Simulation summary

1. C7H10CuF6NS2 in C2/c: r2SCAN+rVV10 shifted to the HSE06 gap static index of refraction (electronic only) 1.77, ε_inf 3.15, n at 589 nm 1.84, zero-frequency electronic birefringence Δn(0) 0.370, Δn at 589 nm 0.469, V_d 13
2. NiGeF4 in Pmn2_1: r2SCAN+U calculated bandgap 4.02 eV